{"formula": "trigonal ordered Ga₀.₅Al₁.₅NP", "sg": "P3m1", "xc": "WC", "lowest zone-centre optic mode frequency (negative when imaginary) [cm⁻¹]": 73.94}